beta-Mg$_{3}$As$_{2}$ | r2SCAN | bulk modulus B$_{0}$ 59 GPa
HgAs2 (P-3m1) | r2SCAN+D4 | bulk modulus B$_{0}$ 25 GPa
FeSi-type OsSi | r2SCAN | bulk modulus B$_{0}$ 224 GPa
CsNd3Se4 (P63/mmc) | r2SCAN+rVV10 | bulk modulus B$_{0}$ 53 GPa
thortveitite-type Lu$_{2}$Si$_{2}$O$_{7}$ | r2SCAN | bulk modulus B$_{0}$ 160 GPa
TiNb4In (Cmmm) | r2SCAN | bulk modulus B$_{0}$ 146 GPa
YScSiO$_{5}$ (C2/c) | r2SCAN | bulk modulus B$_{0}$ 124 GPa
magnesium cadmium zinc sulfide Mg$_{2}$CdZnS$_{4}$ (Pmn2$_{1}$) | r2SCAN+rVV10 | bulk modulus B$_{0}$ 66 GPa
copper titanium selenide Cu$_{3}$TiSe$_{4}$ (P$\bar{4}$3m) | r2SCAN | bulk modulus B$_{0}$ 32 GPa
Ca-Ti-Bi compound CaTi$_{3}$Bi$_{4}$ (Fmmm) | r2SCAN | bulk modulus B$_{0}$ 61 GPa
Sb$_{3}$Te$_{2}$Se$_{2}$ (C2/m) | r2SCAN+rVV10 | bulk modulus B$_{0}$ 34 GPa
TaBSe (Cmcm) | r2SCAN | bulk modulus B$_{0}$ 61 GPa
Zr-Mo-In compound Zr$_{2}$MoIn (P4/mmm) | r2SCAN | bulk modulus B$_{0}$ 123 GPa
ZnGaAsS (R3m) | r2SCAN+rVV10 | bulk modulus B$_{0}$ 76 GPa
LiNiAsO4 (Imma) | r2SCAN+U | bulk modulus B$_{0}$ 148 GPa
kotoite-type Mn$_{3}$(BO$_{3}$)$_{2}$ | r2SCAN+U | bulk modulus B$_{0}$ 133 GPa
Tb-Ni-Zn compound Tb$_{2}$Ni$_{2}$Zn (Immm) | r2SCAN | bulk modulus B$_{0}$ 95 GPa
lithium titanium oxide Li$_{8}$TiO$_{6}$ (P6$_{3}$cm) | r2SCAN | bulk modulus B$_{0}$ 79 GPa
niobium palladium selenide Nb$_{2}$PdSe$_{6}$ (C2/m) | r2SCAN+rVV10 | bulk modulus B$_{0}$ 41 GPa
L21 Cu$_{2}$ZrAl | PBEsol | bulk modulus B$_{0}$ 143 GPa
BaC4O4 (I4/mcm) | r2SCAN+rVV10 | bulk modulus B$_{0}$ 57 GPa
CaLaGe2 (Amm2) | r2SCAN | bulk modulus B$_{0}$ 60 GPa
sodium zirconium sulfide Na$_{2}$ZrS$_{3}$ (C2/m) | r2SCAN | bulk modulus B$_{0}$ 47 GPa
SnAsTe3 (R3m) | r2SCAN+rVV10 | bulk modulus B$_{0}$ 34 GPa